DFT results

Within r2SCAN on HSE06 geometries, interstitial Ru in 4H-SiC [P63mc] (4H polytype, charge -1, spin 1/2, about C1 symmetry, nucleus: Si with 3 C at 1.85 to 1.96 Å and 1 Ru at 2.16 Å, 2.16 Å from the atom with the most spin) (remark: the isotropic part lacks core polarization) is found to have a Si-29 contact hyperfine constant of -40.1 MHz and an axial component b of the ²⁹Si hyperfine tensor (A∥ = a + 2b) of -4.90 MHz.